First-principles data

## tetragonal Nb₃B₂ (P4/mbm, #127)
linear response in r²SCAN results
electron-phonon coupling λ: 0.21

## monoclinic Mg₂Ge₂AsP₃(301̄) (C2, #5)
r²SCAN results
surface energy: 0.79 J/m2

## orthorhombic Nb₇Mo₂(130) (Immm, #71)
r²SCAN results
work function: 3.77 eV

## HfZr5N3 (Cmmm)
r²SCAN results
least plasma energy over polarisations: 2.94 eV
ratio of the second-greatest to the greatest of the three principal plasma energies: 0.59
plasmonic quality −ε1/ε2 at 633 nm: 0.00
mean ε2 of the transitions between bands from 800 to 2500 nm: 22.7

## orthorhombic BiClF₂ (Cmcm, #63)
HSE06 results
calculated least direct gap: 4.63 eV

## triclinic Li₂Ca₂Ge₅O₁₃ (P1̄, #2)
r²SCAN results
electronic permittivity by r2SCAN: 2.91

## rhombohedral HgHfS₂ (R3̄m, #166)
r²SCAN+D4 results
magnetic moment: 0.00 μB/atom

## tetragonal AgGa₂AsSe₂ (I4̄m2, #119)
Boltzmann equation in r²SCAN results
share of the lattice thermal conductivity that is tunnelling between modes at 300 K by the Boltzmann equation in r2SCAN: 5.60 %
ratio of the best direction's lattice thermal conductivity to the worst's at 300 K by the Boltzmann equation in r2SCAN: 3.00
lattice thermal conductivity in its worst direction at 300 K by the Boltzmann equation in r2SCAN: 0.81 W/(m K)
mean width of the phonons, as a share of their frequency, at 300 K by the Boltzmann equation in r2SCAN: 3.63 %
mean lattice thermal conductivity at 300 K by the Boltzmann equation in r2SCAN: 1.90 W/(m K)

## Tl2ZnSnTe4 (I-42m)
r²SCAN results
magnetic moment: 0.00 μB/atom

## Hf₂TlC MAX phase
Ziman's formula (on r²SCAN's electron-phonon coupling, with PBEsol's spin-orbit correction) results
rise of the phonon-limited resistivity with temperature at 300 K in r2SCAN, with any correction for spin-orbit coupling: 0.384 % per K

## orthorhombic CaTi₂O₅(021) (Cmcm, #63)
r²SCAN results
surface energy: 0.89 J/m2

## MnSb4O12 (P1)
r²SCAN+U results
mean linear thermal expansion at 300 K in the full quasi-harmonic approximation by r2SCAN+U: 5.9 10⁻⁶/K
share of the positive part of the expansion at 300 K that modes with a negative Grüneisen parameter cancel, by r2SCAN+U: 2 %

## triclinic BiInTa₂O₈ (P1̄, #2)
G0W0 from r²SCAN (with r²SCAN's spin-orbit coupling added) results
calculated least direct gap by G0W0 with spin-orbit coupling: 4.70 eV
calculated excess of the least direct gap over the band gap by G0W0 with spin-orbit coupling: 0.00 eV

## orthorhombic Fe₅Sn(001) (Cmmm, #65)
r²SCAN+rVV10 results
work function: 4.08 eV

## LuBeGe (P-6m2), (11-22) surface
r²SCAN+rVV10 results
work function: 3.98 eV

## triclinic Li₄P₂O₇ (P1̄, #2)
HSE06 results
remark: without LO-TO splitting
highest zone-center phonon: 1210 cm-1

## monoclinic Ni₄GeSi₃(102̄) (P2₁/m, #11), no spin
r²SCAN results
work function: 5.04 eV

## tetragonal Hf₄ZrC₄ (I4/m, #87)
the Boltzmann equation for a metal (r²SCAN, scaled by Ziman's formula, with PBEsol's spin-orbit correction) results
phonon-limited resistivity at 77 K by Ziman's formula in r2SCAN, with any correction for spin-orbit coupling: 2.19 μΩ cm

## Y5Ru (C2/m)
r²SCAN, from the Fermi surface results
mean plasma frequency: 1.85 eV

## LiGaSi (F-43m)
AMSET without the carriers' screening of phonons (r²SCAN's bands fitted to HSE06's, with spin-orbit coupling) results
mobility of electrons at 600 K by AMSET: 293 cm²/(V s)
peak power factor with electrons at 600 K by AMSET: 76.6 μW/(cm K²)
Seebeck coefficient with 10¹⁹ electrons per cm³ at 600 K by AMSET: -368 μV/K
peak figure of merit with electrons at 600 K for an assumed lattice: 2.04
mobility of electrons at 600 K by AMSET along the second-best axis: 293 cm²/(V s)
rate at which polar phonons scatter electrons in the pure crystal at 600 K: 12.9 per ps

## rhombohedral Y₃Rh₄Hg(112̄6) (R3̄m, #166)
r²SCAN results
surface energy: 1.52 J/m2

## BiScS3 (Pnma), temperature: 300
r²SCAN+rVV10 results
lattice thermal conductivity along c at 300 K by the Boltzmann equation in r2SCAN: 1.26 W/(m K)

## L10 MnGa(101) (P4/mmm, #123)
r²SCAN+rVV10 results
surface energy: 1.40 J/m2

## tetragonal Cd₂GeS₄ (I4̄2m, #121)
HSE06 with spin-orbit coupling results
calculated band gap: 3.11 eV